formula, case, method, remark, "defect-induced Si 2p BE shift in the initial-state approximation (one atom, 3.1 Å from the defect center) [eV]", defect-induced initial-state O 1s binding-energy shift for one atom 3.1 Å from the defect center (lower-valued of 2 site types at that distance) [eV], "defect-induced chemical shift of the oxygen 1s binding energy (initial state, one atom, higher-valued of 2 environments at 3.1 Å from the defect centre) [eV]", "defect-induced O 1s BE shift in the initial-state approximation (one atom, 3.2 Å from the defect center) [eV]", "defect-induced O 1s BE shift in the initial-state approximation (one atom, 3.3 Å from the defect center) [eV]", "defect-induced Si 2p BE shift in the initial-state approximation (one atom, 3.5 Å from the defect center) [eV]"
SiO2 on (001) silicon (model 3), "interstitial H (charge -1; 4.5 Å into the amorphous SiO2 from the interface; nearest its centre are H at 0.0 Å, Si at 1.5 Å and O at 2.3 Å) in a stack", PBEsol on HSE06 geometries, atoms' shifts narrowly missed their lab check; one small model of the interface, -1.30, -0.76, -0.49, -0.50, -0.72, -0.51